[GGA-PBE] Nb3VO8 in P2/m, -1.5% biaxial strain in the (001) plane: DOS within ~0.4 eV of E_F = 0.469 states/eV per atom, spin polarization near the Fermi level = 34.19 %, maximum local spin moment = 1.774 Bohr magnetons, strain energy E_s = 4.092 meV per atom, average in-plane stress (tensile positive) = -3.596 GPa
[DFT-LDA] Cu2NF in P-4m2, +3.6% uniaxial deformation along [110], cell otherwise fixed: DOS within ~0.2 eV of E_F = 0.343 states/eV per atom, mean carrier speed at the Fermi energy = 3.418 10⁵ m/s